Computed values

| Compound | System | Functional | Remark | Result |
|---|---|---|---|---|
| substrate-free HfO2 film 5 cation layers thick, cut parallel to the (111) plane of the cubic Fm-3m crystal | at +3% biaxial strain, bare, held to its symmetry | PBEsol on r2SCAN+rVV10 geometries | not checked against measurements; keeps its phase only while its symmetry is held | surface energy σ (mean of both faces, relative to the equally strained crystal) 1.3 J/m²; total energy referenced to the zero-strain bulk monoclinic phase (space group P21/c) 636.8 meV per cation; abs. face-to-face vacuum-level offset 0.00 eV |
| free-standing ZrO2 slab (parent phase: polar orthorhombic Pca21, orientation: (110), cation layers: 8) | polar along c, each face carrying 3 NH in place of 3 O per 37 Å² | one-shot HSE06 on r2SCAN+rVV10 orbitals and geometries | not checked against measurements | surface energy σ (mean of both faces, relative to the crystal and free NH3 and H2O at 0 K) 2.8 J/m²; E_rel w.r.t. bulk monoclinic P21/c, NH3(g) and H2O(g) at 0 K 883.2 meV per cation; polymorph energy of the bulk from which the slab was cut, measured from the monoclinic (P21/c) bulk 62.4 meV per cation; surface functionalization energy per O replaced by NH (from the bare film, reactant NH3, byproduct H2O, negative if downhill) 1.005 eV |
| m-Hf0.5Zr0.5O2 (001) slab in vacuum (P21/c, 6 cation layers) | Hf/Zr alternating plane by plane, εxx = εyy = -1.5%, unpassivated | r2SCAN+rVV10 | not checked against measurements | surface energy σ (mean of both faces, relative to the equally strained crystal) 1.9 J/m²; total energy referenced to the zero-strain bulk monoclinic phase (space group P21/c) 520.3 meV per cation; relative energy of the identically strained bulk counterpart (unstrained monoclinic P21/c bulk taken as zero) 22.1 meV per cation; abs. face-to-face vacuum-level offset 0.12 eV |
| freestanding anatase (I41/amd) TiO2 (001) slab with 6 cation layers | 2 by 2 cell, each surface having taken up 1 NH3 for every 57 Å² | PBEsol on r2SCAN+rVV10 geometries | not checked against measurements | surface energy σ (mean of both faces, relative to the crystal and free NH3 at 0 K) 0.8 J/m²; energy of adsorption on the initially bare film, per NH3 (negative when energetically favoured) -1.205 eV |